Task: estimate the PET-OMAD-S (machine-learned potential) result for Ge incorporated on the Si sublattice (site 1 of 3) in orthorhombic Sr₂Pt₃GaSi₄ (space group C222, orthorhombic) (substitution level 1/12).
Answer: substitution energy 0.4 eV